First-principles data

Formula	Symmetry	Functional	Result
NiRh3Sc4	P4/mmm	DFT-r2SCAN	mean Bader charge (Sc) 1.55 e; mean Bader charge (Ni) -1.42 e; mean Bader charge (Rh) -1.60 e
Pd3Sc4Zn2	C2/m	DFT-r2SCAN	volume 17.9 Å³/atom
Sr3YCr2O8	P1	r²SCAN+U	elastic constant (C44) 79.3 GPa; elastic constant (C55) 79.4 GPa; elastic constant (C66) 99.3 GPa; elastic constant (C14) 0.1 GPa; elastic constant (C15) 5.9 GPa; elastic constant (C16) -2.6 GPa
AlBa2BiO6	R-3m	DFT-r2SCAN	electrons per atom (filled shells, Ba 5p) 5.9; band centre from the valence band top (filled shells, Ba 5p) -10.68 eV; electrons per atom (filled shells, Bi 6s) 0.9; band centre from the valence band top (filled shells, Bi 6s) -8.92 eV; electrons per atom (filled shells, Bi 6p) 1.2; band centre from the valence band top (filled shells, Bi 6p) -4.16 eV
AlMn3Y2	R-3m	DFT-r2SCAN	bulk modulus 64 GPa
BiHfZrO6	Cmm2	DFT-r2SCAN	gap slope with pressure 4.5 meV/GPa; computed gap slope with log volume -0.82 eV; computed least direct gap slope with log volume 0.22 eV; hydrostatic bulk modulus 183 GPa
Ga3Hf3Sb3Zr7	P-62m	DFT-r2SCAN	electrons per atom (filled shells, Ga 4p) 2.5; band centre from the Fermi level (filled shells, Ga 4p) -2.14 eV; electrons per atom (filled shells, Sb 5s) 1.4; band centre from the Fermi level (filled shells, Sb 5s) -10.65 eV; electrons per atom (filled shells, Sb 5p) 3.5; band centre from the Fermi level (filled shells, Sb 5p) -3.94 eV
Al2Cu3Hf2Pd	P-4m2	DFT-r2SCAN	resistivity times mean free path along worst axis 19.7 ×10⁻¹⁶ Ω m²
CaGePt2Si	P4/nmm	DFT-r2SCAN	reflectance (450 nm) 46 %; reflectance (550 nm) 60 %; reflectance (633 nm) 60 %; reflectance (650 nm) 62 %
Tl3BeF5	I4/mcm	DFT-r2SCAN	formation energy -2.46 eV/atom
MnS3Zn2	Cc	DFT-r2SCAN	electron mass (at 5° from the normal to the bc plane) 0.77 m_e; electron mass (along b) 0.83 m_e; electron mass (at 5° from c) 1.0 m_e
KO2PdRb2	Pnnm	r²SCAN+rVV10	electron mass (along a) 19 m_e; electron mass (along c) 30 m_e